{"compound": "Na2TaBiO6", "space_group": "R3, #146", "system": "Mo-on-Ta substitution (Mo_Ta), Mo doping level: 14.3%", "method": "DFT-HSE06", "calculated largest energy gap near the Fermi level [eV]": 2.514, "calculated HOMO-LUMO gap [eV]": 0.000}
{"compound": "KNa2BiBr6", "space_group": "R3", "method": "HISS", "calculated largest energy gap near the Fermi level [eV]": 4.890, "calculated HOMO-LUMO gap [eV]": 4.890}
{"compound": "magnesium aluminum oxide", "space_group": "Cmcm, #63", "system": "Pb-on-Mg substitution (Pb_Mg), substitution level 1/6", "method": "DFT-HSE06", "calculated largest energy gap near the Fermi level [eV]": 4.495, "calculated HOMO-LUMO gap [eV]": 4.495}
{"compound": "Cd3ZnSn2O8", "space_group": "Imm2, #44", "method": "r2SCAN+D3(BJ)-ATM", "calculated largest energy gap near the Fermi level [eV]": 0.992, "calculated HOMO-LUMO gap [eV]": 0.992}
{"compound": "LaAlWO6", "space_group": "P312", "system": "Ti substituting for La, 1 in 6", "method": "DFT-PBEsol", "calculated largest energy gap near the Fermi level [eV]": 2.781, "calculated HOMO-LUMO gap [eV]": 0.150}
{"compound": "stannite Cu2HgSnSe4", "space_group": "I-42m, #121", "system": "Ga-on-Sn substitution (Ga_Sn), substitution level 1/4", "method": "DFT-HSE06", "calculated largest energy gap near the Fermi level [eV]": 0.444, "calculated HOMO-LUMO gap [eV]": 0.000, "experiment": "undoped Cu2HgSnSe4 (tetragonal, I-42m): band gap = 0.17 eV"}
{"compound": "GaPOS3", "space_group": "P1, #1", "system": "neutral missing Ga atom (V_Ga), 36-atom host supercell", "method": "DD-PBE0", "calculated largest energy gap near the Fermi level [eV]": 2.083, "calculated HOMO-LUMO gap [eV]": 2.083, "total spin moment per cell [Bohr magnetons]": 1, "largest on-site spin moment [Bohr magnetons]": 0.347}
{"compound": "NaInGe2O6 pyroxene", "system": "neutral antisite Na on the In sublattice (Na_In), 40-atom host supercell", "method": "B3LYP", "calculated largest energy gap near the Fermi level [eV]": 2.695, "calculated HOMO-LUMO gap [eV]": 1.879, "total spin moment per cell [Bohr magnetons]": 2, "largest on-site spin moment [Bohr magnetons]": 0.718}
{"compound": "Ruddlesden-Popper SrGd2Al2O7", "system": "neutral missing Sr atom (V_Sr), 48-atom host supercell", "method": "DFT-HSE06", "remark": "doubtful: the k-points may have missed a band edge, or a crossing of bands", "calculated largest energy gap near the Fermi level [eV]": 5.049}
{"compound": "In3AlN4", "space_group": "Pm", "system": "neutral In vacancy (site 6 of 6), 32-atom cell", "method": "r2SCAN+D3(BJ)", "calculated largest energy gap near the Fermi level [eV]": 0.327, "calculated HOMO-LUMO gap [eV]": 0.327}
{"compound": "NaLi2InF6", "space_group": "R3", "system": "Zn substituting for Li (site 1 of 2), 1 in 8", "method": "DFT-r2SCAN", "calculated largest energy gap near the Fermi level [eV]": 4.988, "calculated HOMO-LUMO gap [eV]": 0.000}
{"compound": "Cd2HgZnTe4", "space_group": "Amm2, #38", "system": "Cu-on-Zn substitution (Cu_Zn), substitution level 1/4", "method": "DFT-r2SCAN", "calculated largest energy gap near the Fermi level [eV]": 0.666, "calculated HOMO-LUMO gap [eV]": 0.000}